First-principles data

Calculations on TmHg3 (#194) with DFT-r2SCAN yield a number of 5d electrons per thulium atom in filled states of 2.7, a Tm 5d-band center vs. E_F (occupied states) of -2.61 eV, a number of 5d electrons per mercury atom in filled states of 9.9 and a Hg 5d-band center vs. E_F (occupied states) of -7.81 eV. With r2SCAN+rVV10, we obtain for BaLaAlSe4 (P21/m) (remark: elastically unstable) an elastic stiffness C44 of 18.5 GPa, an elastic stiffness C55 of 29.0 GPa, an elastic stiffness C66 of -8.7 GPa, an elastic stiffness C15 of -18.6 GPa, an elastic stiffness C25 of 0.3 GPa and an elastic stiffness C35 of 3.6 GPa. Calculations on Au2Zn2Bi (#139) with DFT-r2SCAN yield an imaginary part of the interband dielectric function at 0.5 eV of 76, an imaginary part of the interband dielectric function at 0.75 eV of 47, an imaginary part of the interband dielectric function at 1 eV of 47, an imaginary part of the interband dielectric function at 1.25 eV of 42, an imaginary part of the interband dielectric function at 1.5 eV of 32 and an imaginary part of the interband dielectric function at 2 eV of 22. With DFT-r2SCAN, we obtain for Be3N2 (Ia-3) a band-gap shift per unit pressure of 5.0 meV/GPa, a computed ∂E_g/∂(ln V) of -1.13 eV, a computed rate of change of the minimum vertical gap with the natural logarithm of volume of -1.13 eV and a bulk modulus (K) of 227 GPa. Calculations on Pt3AuSb8 (#148) with DFT-r2SCAN yield an elastic stiffness C11 of 173 GPa, an elastic stiffness C12 of 65.4 GPa, an elastic stiffness C13 of 76.1 GPa, an elastic stiffness C33 of 169 GPa, an elastic stiffness C44 of 66.8 GPa and an elastic stiffness C14 of 15.9 GPa. With DFT-r2SCAN, we obtain for Nb4FeNi (#124) a μ_0M of 0.12 T and a DOS spin polarization at E_F of 8 %. Calculations on Sc2HfRh9 (#123) with DFT-r2SCAN yield an average Bader charge of Sc of 1.61 e, an average Bader charge of Hf of 1.80 e and an average Bader charge of Rh of -0.56 e. With r2SCAN+rVV10, we obtain for H6TeO6 (#14) a number of 1s electrons per hydrogen atom in filled states of 0.3, a normalized first moment of the occupied H 1s projected density of states about the VBM of -5.85 eV, a number of 5s electrons per tellurium atom in filled states of 0.7, a normalized first moment of the occupied Te 5s projected density of states about the VBM of -10.07 eV, a number of 5p electrons per tellurium atom in filled states of 1.4 and a normalized first moment of the occupied Te 5p projected density of states about the VBM of -5.71 eV.